Computed values

Co3Pd (space group I4/mmm)
functional: PBEsol
single-crystal elastic constant C13: 177.7 GPa
single-crystal elastic constant C33: 321.6 GPa
single-crystal elastic constant C44: 139.5 GPa
maximum site-projected spin moment: 1.777 μB
VRH Poisson's ratio: 0.305

BiBa2I (space group R-3m, #166)
functional: PBEsol
single-crystal elastic constant C13: 15.47 GPa
single-crystal elastic constant C33: 25.23 GPa
single-crystal elastic constant C44: 15.71 GPa
VRH Poisson's ratio: 0.263
longitudinal wave velocity of the polycrystalline aggregate: 2.567 km/s
polycrystalline transverse sound velocity: 1.457 km/s

Y2SiSe (space group R-3m, #166)
functional: PBEsol
single-crystal elastic constant C13: 52.78 GPa
single-crystal elastic constant C33: 121.0 GPa
single-crystal elastic constant C44: 64.93 GPa
VRH Poisson's ratio: 0.259
longitudinal wave velocity of the polycrystalline aggregate: 5.092 km/s
polycrystalline transverse sound velocity: 2.903 km/s

Ti2TaBi (space group P4/mmm)
functional: PBEsol
single-crystal elastic constant C13: 81.99 GPa
single-crystal elastic constant C33: 229.2 GPa
single-crystal elastic constant C44: 74.04 GPa
VRH Poisson's ratio: 0.279
longitudinal wave velocity of the polycrystalline aggregate: 4.517 km/s
polycrystalline transverse sound velocity: 2.500 km/s

Y2GaTe (space group R-3m)
functional: PBEsol
single-crystal elastic constant C13: 51.67 GPa
single-crystal elastic constant C33: 105.4 GPa
single-crystal elastic constant C44: 57.06 GPa
VRH Poisson's ratio: 0.297
longitudinal wave velocity of the polycrystalline aggregate: 4.223 km/s
polycrystalline transverse sound velocity: 2.270 km/s

In2Ca2S5 (space group P-3m1, #164)
functional: rVV10
single-crystal elastic constant C13: 24.76 GPa
single-crystal elastic constant C33: 60.22 GPa
single-crystal elastic constant C44: 11.79 GPa
VRH Poisson's ratio: 0.323

Cd2ZnSeTe2 (space group I-4m2)
functional: optB88-vdW
single-crystal elastic constant C13: 35.26 GPa
single-crystal elastic constant C33: 55.25 GPa
single-crystal elastic constant C44: 19.86 GPa
VRH Poisson's ratio: 0.340
longitudinal wave velocity of the polycrystalline aggregate: 3.377 km/s
polycrystalline transverse sound velocity: 1.663 km/s

Ga2Ti2Y (space group I4/mmm, #139)
functional: PBEsol
single-crystal elastic constant C13: 69.33 GPa
single-crystal elastic constant C33: 188.9 GPa
single-crystal elastic constant C44: 71.76 GPa
maximum site-projected spin moment: 0.508 μB
VRH Poisson's ratio: 0.289

Ga3In (space group I4/mmm, #139)
functional: PBEsol
single-crystal elastic constant C13: 48.09 GPa
single-crystal elastic constant C33: 61.62 GPa
single-crystal elastic constant C44: 2.39 GPa
VRH Poisson's ratio: 0.447

CuCo5 (space group P-6m2, #187)
functional: PBEsol
single-crystal elastic constant C13: 121.6 GPa
single-crystal elastic constant C33: 413.1 GPa
single-crystal elastic constant C44: 86.01 GPa
maximum site-projected spin moment: 1.607 μB
VRH Poisson's ratio: 0.309
longitudinal wave velocity of the polycrystalline aggregate: 6.186 km/s

Ni9LuYMg (space group R3m, #160)
functional: r2SCAN
single-crystal elastic constant C13: 92.70 GPa
single-crystal elastic constant C33: 274.8 GPa
single-crystal elastic constant C44: 66.61 GPa
maximum site-projected spin moment: 0.402 μB
alloy formation enthalpy from the R3m parent compounds MgY2Ni9 and MgLu2Ni9: -7.003 meV/atom
VRH Poisson's ratio: 0.301

AlGa6N7 (space group R3m, #160)
functional: PBEsol
single-crystal elastic constant C13: 86.93 GPa
single-crystal elastic constant C33: 396.9 GPa
single-crystal elastic constant C44: 92.65 GPa
VRH Poisson's ratio: 0.263
hardness (Vickers, empirical estimate): 16.20 GPa

LuKO2 (space group P63/mmc, #194)
functional: PBEsol
single-crystal elastic constant C13: 34.58 GPa
single-crystal elastic constant C33: 166.8 GPa
single-crystal elastic constant C44: 35.30 GPa
VRH Poisson's ratio: 0.246
longitudinal wave velocity of the polycrystalline aggregate: 4.963 km/s
polycrystalline transverse sound velocity: 2.879 km/s

BaGe7P12 (space group R-3)
functional: SG4
single-crystal elastic constant C13: 16.67 GPa
single-crystal elastic constant C33: 87.58 GPa
single-crystal elastic constant C44: 28.74 GPa
VRH Poisson's ratio: 0.190

Zn3Fe4 (space group I4/mmm, #139)
functional: PBEsol
single-crystal elastic constant C13: 121.3 GPa
single-crystal elastic constant C33: 167.9 GPa
single-crystal elastic constant C44: 102.3 GPa
maximum site-projected spin moment: 2.146 μB
VRH Poisson's ratio: 0.312

Sn2V (space group P6222, #180)
functional: PBEsol
single-crystal elastic constant C13: 60.02 GPa
single-crystal elastic constant C33: 226.3 GPa
single-crystal elastic constant C44: 60.75 GPa
maximum site-projected spin moment: 0.479 μB
VRH Poisson's ratio: 0.253
longitudinal wave velocity of the polycrystalline aggregate: 4.787 km/s